Computed values

- an isolated pair of neutral Ti and Xe atoms, lowest electronic state found, spin-unrestricted: scalar-relativistic ωB97M-V (remark: unlike r2SCAN's) net number of unpaired spins (0.3 Å apart) 2, net number of unpaired spins (0.35 Å apart) 2, net number of unpaired spins (1.5 Å apart) 2, net number of unpaired spins (1.8 Å apart) 2, net number of unpaired spins (2 Å apart) 2, net number of unpaired spins (2.2 Å apart) 2